| Crystal | Space group | Theory | Volume [Å³/atom] |
|---|---|---|---|
| ordered Al$_{0.25}$In$_{0.75}$P | P-43m, No. 215 | PET-OMat-S (machine-learned potential) | 24.9 |